a (11-20)-oriented AlSrGeH surface (space group P3m1) (4.2 Å slab) was studied in PET-OMAD-S (machine-learned potential), where its surface formation energy equals 0.96 J m⁻².

Within PBE, the (001) surface of MgO (space group Fm-3m) (8.5 Å film) is found to have a surface formation energy of 0.90 J m⁻². Experimentally, the (001) surface of MgO (Fm-3m) has a surface energy of 1.2 J/m² (rock-salt, (001) face).

a (110)-oriented chalcopyrite SnMgAs2 surface (space group I-42d) (4.3 Å slab) was studied in PBE+D3 (remark: doubtful: it includes the strain energy of another functional's geometry), where its surface formation energy equals 0.64 J m⁻².

Within PET-OMAD-S (machine-learned potential), a (110)-oriented CdMgO2 surface (space group P4/mmm) (9.2 Å slab) is found to have a surface formation energy of 0.57 J m⁻².

Within PBEsol, a (110)-oriented Co3IrRu surface (space group I4mm) (5.5 Å slab) is found to have a surface formation energy of 3.09 J m⁻².

Within LDA, a (11-20)-oriented LuCsS2 surface (space group P63/mmc) (9.9 Å slab) (remark: doubtful: it includes the strain energy of another functional's geometry) is found to have a surface formation energy of 0.69 J m⁻².

Within PW91, a (001)-oriented beta-diantimony tetroxide surface (space group C2/c) (6.5 Å slab) (remark: doubtful: it includes the strain energy of another functional's geometry) is found to have a surface formation energy of 1.28 J m⁻².

a (001)-oriented alpha-cristobalite silica surface (space group P41212) (8.7 Å slab) was studied in r2SCAN+D3(BJ) (remark: doubtful: it includes the strain energy of another functional's geometry), where its surface formation energy equals 2.27 J m⁻². As measured, SiO2 (phase not stated) has a mean surface energy of 0.287 J/m² (surface free energy in vacuo).

Within PBE, the (11-20) face of CuAlTe2 (copper aluminum ditelluride) (space group R-3m) (4.0 Å slab) is found to have a surface formation energy of 0.01 J m⁻².

Within r2SCAN+rVV10, a (10-10)-oriented ZnNiLa surface (space group P-62m) (6.2 Å slab) (remark: doubtful: it includes the strain energy of another functional's geometry) is found to have a surface formation energy of 1.41 J m⁻².

a (11-20)-oriented ZnCd3Se2Te2 surface (space group P3m1) (4.4 Å slab) was studied in PET-OMat-S+D3(BJ) (machine-learned potential), where its surface formation energy equals 0.29 J m⁻².

Within LDA, the (11-20) surface of MgPbSSe (space group R3m) (8.1 Å film) (remark: doubtful: it includes the strain energy of another functional's geometry) is found to have a surface formation energy of 0.63 J m⁻².

a (11-20)-oriented SnMgLi2Ge2 surface (space group R3m) (9.0 Å slab) was studied in PBE, where its surface formation energy equals 0.54 J m⁻².

The (110) surface of PdNiGeSi (space group Pmm2) (9.3 Å film) was studied in r2SCAN (remark: doubtful: it includes the strain energy of another functional's geometry), where its surface formation energy equals 0.75 J m⁻².

a (11-20)-oriented NbHfCN surface (space group R3m) (9.5 Å slab) was studied in r2SCAN (remark: doubtful: it includes the strain energy of another functional's geometry), where its surface formation energy equals 2.98 J m⁻².

Within PBE, the (11-20) surface of Cd5S3SeTe (space group R3m) (6.4 Å film) (remark: doubtful: it includes the strain energy of another functional's geometry) is found to have a surface formation energy of 0.28 J m⁻².

Within MACE-MPA-0 (machine-learned potential), the (100) surface of Ni2Cu5 (space group C2/m) (4.1 Å film) is found to have a surface formation energy of 1.65 J m⁻².

Within PBEsol, a (010)-oriented MoGeSi surface (space group Cmmm) (12.1 Å slab) (remark: doubtful: it includes the strain energy of another functional's geometry) is found to have a surface formation energy of 2.00 J m⁻².

Within RPBE, the (100) surface of ScYO3 (space group C2/m) (11.6 Å film) (remark: doubtful: it includes the strain energy of another functional's geometry) is found to have a surface formation energy of 0.67 J m⁻².

Within PBE, a (010)-oriented NiPdSi2 surface (space group Pmn21) (10.9 Å slab) is found to have a surface formation energy of 1.60 J m⁻².

Within LDA, a (010)-oriented Bi4S3Te3 surface (space group Cm) (4.2 Å slab) (remark: doubtful: it includes the strain energy of another functional's geometry) is found to have a surface formation energy of 0.50 J m⁻².

Within PET-OMat-S (machine-learned potential), the (100) surface of SrCu2Sb2 (space group P4/nmm) (9.0 Å film) is found to have a surface formation energy of 0.52 J m⁻².

The (10-10) surface of ScGaN2 (space group R-3m) (5.4 Å film) was studied in PBEsol, where its surface formation energy equals 1.62 J m⁻².

Within PBEsol, a (11-20)-oriented AlMoTiC surface (space group P-3m1) (4.5 Å slab) is found to have a surface formation energy of 2.79 J m⁻².